Compound	System	Method	Mean Si–N distance (defect Si to 2 N neighbours) [angstrom]
alpha-gallium mononitride	complex of calcium replacing gallium and silicon replacing gallium, defect charge 0, C1 point symmetry	HSE06 at r²SCAN's lattice	1.747